Compound, System, Functional, Remark, Adsorption energy (negative if bound) [eV]
GeH4 on the silanol-free α-quartz SiO2(0001) surface terminated by Si–O–Si bridges, "coverage 0.70 per nm², intact", ωB97M-V//r2SCAN+rVV10, not checked against measurements, -0.20